Simulation summary

| compound | system | theory | remark | ΔE_HOMO relative to the polar Pca2_1 phase, aligned at the anions [eV] | CBO with respect to the polar Pca21 phase, aligned at the anions [eV] |
|---|---|---|---|---|---|
| antipolar orthorhombic Pbca ZrO2 with a nickel cation fraction of 9.38% and a compensating oxygen-vacancy concentration of 4.69% of O sites | σ = 0, single SQS configuration, Zr29Ni3O61 | HSE06 on r2SCAN+rVV10 geometries | not checked against measurements | 0.17 | -0.20 |
| nonpolar orthorhombic Pbcn polymorph of Hf0.5Zr0.5O2 at an Co cation fraction of 3.12% and a compensating O-vacancy site fraction of 1.56% | σ = 0, single SQS configuration, Zr16Hf15CoO63 | HSE06 on r2SCAN+rVV10 geometries | not checked against measurements | 0.27 | -0.34 |
| antipolar orthorhombic Pbca HfO2 with an yttrium cation fraction of 6.25% and a compensating oxygen-vacancy concentration of 1.56% of O sites | σ = 0, single SQS configuration, Hf30Y2O63 | HSE06 on r2SCAN+rVV10 geometries | not checked against measurements | -0.12 | 0.42 |
| Hf0.5Zr0.5O2 with the monoclinic P21/c structure and dual cation substitution by Gd (6.25%) and Ta (6.25%) | σ = 0, single SQS configuration, Hf14Zr14Gd2Ta2O64 | HSE06 on r2SCAN+rVV10 geometries | not checked against measurements; 4f levels left out | 0.01 | -0.17 |
| Ge-doped antipolar o-ZrO2 (Pbca) with Ge on 3.12% of cation sites and 3.12% of O sites vacant without charge compensation | σ = 0, single SQS configuration, Zr31GeO62 | HSE06 on r2SCAN+rVV10 geometries | not checked against measurements | 0.53 | -0.06 |
| P21/c monoclinic phase of Hf0.5Zr0.5O2 with In dopants at 12.5% of cation sites and charge-neutralizing O vacancies at 3.12% of sites | σ = 0, single SQS configuration, Hf14Zr14In4O62 | HSE06 on r2SCAN+rVV10 geometries | not checked against measurements | -0.04 | 0.33 |
| antipolar orthorhombic ZrO2 (Pbca) with 3.12 cat.% La, 3.12 cat.% Gd and charge-compensating oxygen vacancies (1.56% of O sites) | σ = 0, single SQS configuration, Zr30LaGdO63 | HSE06 on r2SCAN+rVV10 geometries | not checked against measurements; 4f levels left out | -0.09 | 0.11 |
| Hf0.5Zr0.5O2 + 3.12 at.% Ce (cation basis), orthorhombic Pbca, antipolar | σ = 0, single SQS configuration, Zr16Hf15CeO64 | HSE06 on r2SCAN+rVV10 geometries | not checked against measurements | -0.12 | -0.01 |
| P21/c monoclinic phase of Hf0.5Zr0.5O2 with Sc dopants at 12.5% of cation sites and charge-neutralizing O vacancies at 3.12% of sites | σ = 0, single SQS configuration, Hf14Zr14Sc4O62 | HSE06 on r2SCAN+rVV10 geometries | not checked against measurements | 0.03 | -0.22 |
| tetragonal (P42/nmc) ZrO2 with Y on 12.5% of the cation sites, Ti on 6.25% of the cation sites and compensating vacancies on 3.12% of the O sites | stress-free, one quasi-random Zr26Y4Ti2O62 cell | HSE06 on r2SCAN+rVV10 geometries | not checked against measurements; the polar phase is strongly distorted | -0.12 | 0.32 |
| monoclinic (P21/c) HfO2 with Al on 6.25% of the cation sites and F on 3.12% of the anion sites | stress-free, one quasi-random Hf30Al2O62F2 cell | HSE06 on r2SCAN+rVV10 geometries | not checked against measurements | 0.12 | -0.33 |
| non-polar orthorhombic HfO2 (space group Pbcn) co-doped with 3.12 cat.% Al and 3.12 cat.% Ta | σ = 0, single SQS configuration, Hf30AlTaO64 | HSE06 on r2SCAN+rVV10 geometries | not checked against measurements | -0.31 | 0.24 |